Computed values

When Mn2PdZn in P4/mmm, tetragonal (-0.5% isotropic strain within the (001) plane) is calculated with PBE, the calculated E_gap is 0.00 eV. We ran WC on HfCo3B2 in P6/mmm, hexagonal (remark: doubtful) and found that its D(E) averaged from about 0.2 eV below to about 0.2 eV above EF is 0.419 states/eV per atom. We ran Stillinger-Weber (force field) on ordered Hg0.8Zn0.2Te in I-4m2, tetragonal (+1.5% isotropic strain within the (110) plane) and found that its strain energy per atom is 2.258 meV/atom and its mean in-plane stress σ∥ (positive = tensile) is 0.739 GPa. We ran MACE-MPA-0 (machine-learned potential) on B2 W0.5Mo0.5 (external pressure of 6 GPa) and found that its enthalpy per atom referenced to the CuPt-type polymorph is -408.1 meV/atom. We ran PBEsol on NiAgCu4 in Cm, monoclinic and found that its formation energy per atom is 0.11 eV per atom. When Zn6WO8 in Fm-3m (at 2 GPa) is calculated with r2SCAN+rVV10, the mean atomic volume is 10.6 Å³/atom. We ran r2SCAN+D3(BJ)-ATM on Ga3PSb2 in I-4m2, tetragonal and found that its single-crystal elastic constant C33 is 102.8 GPa and its single-crystal elastic constant C44 is 49.69 GPa. We ran PBEsol on Hf2CN in C2/m, monoclinic and found that its mean atomic volume is 11.8 Å³/atom. When SrHgOTe in Cmcm, orthorhombic is calculated with HSE06@PBE, the calculated Eg (direct) is 0.726 eV. When Pb2MgMoO6 in I4/m (-3% biaxial strain in the (001) plane) is calculated with LDA, the mean atomic volume is 11.8 Å³/atom. When Ag3BrI2 in P-3m1 is calculated with PBE (remark: doubtful), the hole eff. mass (directional harmonic avg.) is 0.473 m₀. We ran rev-vdW-DF2 on Sb4NCl in P3m1, trigonal and found that its ρ_calc is 6.088 g cm⁻³, its mean nearest-neighbour (NN) spacing is 2.731 Å, its unit cell dimension a is 3.789 Å, its cell length c is 23.54 Å and its average first-shell bond length around the Cl site is 3.425 Å. As measured, AgO (P21/c) has a density of 7.5 g/cm³ (298 K). We ran PBEsol on AgO in P42/mmc and found that its unit cell dimension a is 3.222 Å, its cell length c is 5.489 Å, its ρ_calc is 7.221 g cm⁻³ and its mean nearest-neighbour (NN) spacing is 2.116 Å. When TaVRe in Imma, orthorhombic (under uniaxial strain of -1% in the [001] direction) is calculated with PBE, the calculated E_gap is 0.00 eV. When Sn4GeC3 in P-43m, cubic is calculated with PBE, the ρ_calc is 6.239 g cm⁻³, the mean nearest-neighbour (NN) spacing is 2.304 Å, the unit cell dimension a is 5.375 Å and the average of the 3 shortest interatomic distances from the Sn site is 2.275 Å. We ran r2SCAN on K3Sb in Fm-3m, cubic (external pressure of 2 GPa) and found that its lowest zone-center optical phonon frequency (negative if imaginary) is 79.21 cm⁻¹.